Computed values

## Rh7Ti (space group Fm-3m), neutral Ti vacancy, 32-atom cell, Ti-rich
r2SCAN results
remark: doubtful
E_f: 3.70 eV

## GaMgPd (space group P-6m2), neutral Pd vacancy, 36-atom cell, from the pure elements
PET-OMat-S (machine-learned potential) results
E_f: 2.01 eV

## BaCaGe2Rh2 (space group P4mm), neutral Rh vacancy, 24-atom cell, from the pure elements
LDA results
remark: doubtful: it includes the strain energy of another functional's geometry
E_f: 2.05 eV

## HfK2O6Ta (space group Fm-3m), neutral Hf vacancy, 40-atom cell, from the pure elements
OFR2 results
remark: doubtful: it includes the strain energy of another functional's geometry
E_f: 18.23 eV

## Ca2MgRuO6 (space group C2/m), neutral Mg-on-Ru antisite, 40-atom cell, from the pure elements
LDA results
remark: doubtful: it includes the strain energy of another functional's geometry
E_f: 0.99 eV

## Nb3V2CN4 (space group P3m1), neutral N vacancy (site 2 of 4), 40-atom cell, from the pure elements
r2SCAN results
E_f: 3.99 eV

## SnGe4Se3Te2 (space group P1), neutral Ge-on-Te antisite (3-fold site), 30-atom cell, from the pure elements
PBEsol results
E_f: 1.32 eV

## Mo2S8TaV (space group P-6m2), neutral Ta antisite on the Mo site, 36-atom cell, from the pure elements
r²SCAN+D3(BJ) results
remark: doubtful: it includes the strain energy of another functional's geometry
E_f: -0.72 eV

## Mo3Ta2 (space group I4/mmm), neutral Mo antisite on the Ta site, 25-atom cell, Mo-rich
r²SCAN+D3(BJ)+SOC results
remark: doubtful: it includes the strain energy of another functional's geometry
E_f: -0.10 eV

## MgS2Se2Zn3 (space group P3m1), neutral Zn self-interstitial, 64-atom cell, from the pure elements
r²SCAN+D3(BJ)-ATM results
E_f: 2.92 eV

## MgCd5S2Te4 (space group Cm), neutral Te vacancy (site 3 of 4), 24-atom cell, from the pure elements
r²SCAN+SOC results
remark: doubtful: it includes the strain energy of another functional's geometry
E_f: 2.70 eV

## Al3CoCuHf3Rh (space group P-6), neutral Al antisite on the Hf site, 27-atom cell, from the pure elements
HSE06 results
remark: doubtful: it includes the strain energy of another functional's geometry
E_f: 1.07 eV

## Y3Zn4Al7 (space group P-1), neutral Zn vacancy (9-fold site), 28-atom cell, from the pure elements
HSE06 results
remark: doubtful: it includes the strain energy of another functional's geometry
E_f: 1.07 eV

## HfTaB4 (space group P6/mmm), neutral Ta-on-Hf antisite, 54-atom cell, from the pure elements
r2SCAN results
E_f: 1.30 eV

## AuIn4Ni (space group P4/mmm), neutral In vacancy, 24-atom cell, from the pure elements
AM05 results
remark: doubtful: it includes the strain energy of another functional's geometry
E_f: 1.61 eV

## Hf2NbS10Zr2 (space group P-3m1), neutral Nb self-interstitial, 45-atom cell, from the pure elements
rVV10 results
E_f: 0.32 eV

## Ca2Pt4AgGa3 (space group P-4m2), neutral Pt vacancy (site 3 of 3), 40-atom cell, from the pure elements
HSE06 results
remark: doubtful: it includes the strain energy of another functional's geometry
E_f: 1.17 eV

## Mg2Cu3Zn (space group P63/mmc), neutral Zn-on-Mg antisite, 36-atom cell, from the pure elements
HSE06 results
remark: doubtful: it includes the strain energy of another functional's geometry
E_f: 0.25 eV

## GaMnMoN (space group P-3m1), neutral Mn antisite on the Ga site, 32-atom cell, from the pure elements
r2SCAN results
remark: doubtful: it includes the strain energy of another functional's geometry
E_f: 0.01 eV

## Cu2GeLaSi (space group I4mm), neutral Si vacancy, 25-atom cell, from the pure elements
HSE06 results
remark: doubtful: it includes the strain energy of another functional's geometry
E_f: 2.24 eV

## Ta3TiV2C6 (space group P3m1), neutral Ti-on-Ta antisite (site 1 of 3), 48-atom cell, from the pure elements
HSE06 results
remark: doubtful: it includes the strain energy of another functional's geometry
E_f: -0.93 eV

## BaBiHMg (space group P3m1), neutral Bi vacancy, 32-atom cell, from the pure elements
HSE06 results
remark: doubtful: it includes the strain energy of another functional's geometry
E_f: 3.11 eV

## GeO8Sn3 (space group Cm), neutral O vacancy (site 5 of 8), 36-atom cell, from the pure elements
PBEsol+D3(BJ) results
remark: doubtful: it includes the strain energy of another functional's geometry
E_f: 3.85 eV

## AgBa2IrN (space group P4/mmm), neutral Ba vacancy, 30-atom cell, from the pure elements
PET-OMAD-S (machine-learned potential) results
E_f: 2.27 eV

## Pt3Ni5Ge5Si3 (space group Cm), neutral Ge vacancy (site 2 of 4), 32-atom cell, from the pure elements
r2SCAN results
E_f: 1.41 eV

## CoNi2Pt2 (space group R3m), neutral Co vacancy, 35-atom cell, from the pure elements
r²SCAN+rVV10 results
remark: doubtful: it includes the strain energy of another functional's geometry
E_f: 1.38 eV

## nickel digermanide (space group Fm-3m), neutral H interstitial, 24-atom cell, Ge-rich
PBEsol results
E_f: 1.03 eV

## AlO9Sr3Ti2 (space group P-3m1), neutral O vacancy (next to 2 Ti), 45-atom cell, from the pure elements
SevenNet-0 (machine-learned potential) results
E_f: -0.48 eV

## BiHfZr (space group I4mm), neutral Zr vacancy, 27-atom cell, from the pure elements
r²SCAN+SOC results
remark: doubtful: it includes the strain energy of another functional's geometry
E_f: 1.73 eV

## CuNi4Zr (space group F-43m), neutral Zr antisite on the Cu site, 24-atom cell, from the pure elements
AM05 results
remark: doubtful: it includes the strain energy of another functional's geometry
E_f: -0.65 eV

## Ga2MgPt2Zn2 (space group R-3m), neutral H interstitial, 28-atom cell, from the pure elements
r2SCAN results
E_f: 0.81 eV

## Pd3Te10Zr2 (space group P-1), neutral Te vacancy (site 3 of 5), 30-atom cell, from the pure elements
r²SCAN-L results
remark: doubtful: it includes the strain energy of another functional's geometry
E_f: 0.09 eV